| crystal | symmetry | system | functional | remark | result |
|---|---|---|---|---|---|
| C49 hafnium disilicide | Cmcm, no. 63 | at 4 GPa | vdW-DF3-opt1 | - | density of states within about 0.2 eV of the Fermi energy 0.227 states/eV per atom |
| Y2PdAg | P4/mmm, no. 123 | +2% biaxial strain in the (110) plane, other dimensions held | hybrid DFT (HSE06) | - | density of states within about 0.2 eV of the Fermi energy 0.581 states/eV per atom; average in-plane stress (tensile positive) 3.177 GPa |
| PdSnF6 | R-3, no. 148 | - | DFT (PBEsol) | - | density of states within about 0.2 eV of the Fermi energy 0.658 states/eV per atom |
| SrCdZnSi2 | I-4m2 | - | OFR2 | - | density of states within about 0.2 eV of the Fermi energy 0.177 states/eV per atom |
| Au5Pt3 | P4/mmm, no. 123 | - | vdW-DF3-opt2 | - | density of states within about 0.2 eV of the Fermi energy 0.513 states/eV per atom |
| MnFeAl2 | P4/mmm, no. 123 | - | hybrid DFT (HSE06) | doubtful: it relaxed to a cell whose proportions differ from the given one's by over 8% | density of states within about 0.2 eV of the Fermi energy 0.283 states/eV per atom; degree of spin polarisation around E_F -33.56 %; elastic tensor component C11 -33.42 GPa; elastic tensor component C12 160.8 GPa; elastic tensor component C13 60.25 GPa; elastic tensor component C33 140.3 GPa |
| ZrPtRuZn | F-43m, no. 216 | - | TPSS | - | density of states within about 0.2 eV of the Fermi energy 0.143 states/eV per atom |
| PdNi2Sn4 | R-3m, no. 166 | at 16 GPa | BLYP | - | density of states within about 0.2 eV of the Fermi energy 0.302 states/eV per atom |
| ZrNb2W | P4/mmm, no. 123 | - | vdW-DF-cx | - | density of states within about 0.2 eV of the Fermi energy 1.307 states/eV per atom; mean magnitude of the group velocity on the Fermi surface 4.207 10⁵ m/s |
| LaReSi2 | Cmcm, no. 63 | - | DFT (r2SCAN) | - | density of states within about 0.2 eV of the Fermi energy 0.489 states/eV per atom |
| Hf2GaSb3 | P-4m2, no. 115 | at 4.5 GPa | vdW-DF3-opt2 | - | density of states within about 0.2 eV of the Fermi energy 0.363 states/eV per atom |
| Ti2RhPtGa2 | P-6m2, no. 187 | - | DFT (PBEsol) | - | density of states within about 0.2 eV of the Fermi energy 0.576 states/eV per atom |